{"formula": "KHf4Si6Te2", "sg": "Cmmm", "xc": "r2SCAN+rVV10", "mean surface energy of the equilibrium shape [J/m²]": 0.82, "share of the equilibrium shape on its main form of face [%]": 57, "flatness of the equilibrium shape": 2.88, "elongation of the equilibrium shape": 1.12, "sphericity of the equilibrium shape": 0.76, "formation energy of a 5 nm particle [eV per atom]": -0.581}